Crystal, System, Theory, Remark, Result
clean TiN(100) surface, "reaction [C5H7O2]* + Mo(C6H6)2 → [C5H7O2]Mo(C6H6)* + C6H6 at a full inhibitor layer of acetylacetone (enol) (bound by Hacac → C5H7O2* + ½ H2; 3.4 per nm²), less one molecule per cell,, 1.78 nm² cell", rev-vdW-DF2//r2SCAN+rVV10, not checked against measurements; a structure isn't fully relaxed, "energy change of reaction from isolated reactants to adsorbed products 0.43 eV; reaction energy including product desorption, relative to the separated reactants 0.72 eV"
pristine Ru(0001), "pentakis(dimethylamido)tantalum adsorbed on a full inhibitor layer of aniline (bound by aniline → C6H6N* + ½ H2; 1.9 per nm²), 1.57 nm² cell", optB88-vdW//r2SCAN+rVV10, not checked against measurements, "adsorption energy for molecular (undissociated) adsorption, negative if favorable -1.23 eV"
"GaN(0001) surface with 3/4 ML OH and 1/4 ML H2O atop Ga, after substitution of Cl for 5.7 OH per nm²", 1.05 nm² cell, HSE06//r2SCAN+rVV10, "a rebuilt layer, which a real surface needn't reach; the polar slab has an unscreened field; the starting surface has a lower form", VBM of the upper half of the slab vs. vacuum -7.69 eV; E_LUMO − E_vac for the upper half of the slab -3.73 eV
a-Al2O3 with a surface OH coverage of 7.2 per nm², "reaction O-H* + AsH3 → O-AsH2* + H2, 1.11 nm² cell", optB88-vdW//r2SCAN+rVV10, r2SCAN+rVV10 missed its lab check on barriers; a lower path may exist; one patch of a glass that a learned potential made; the slab has a lower form, surface reaction barrier starting from the adsorbed state 1.82 eV; ΔE‡ relative to the separated reactants 1.39 eV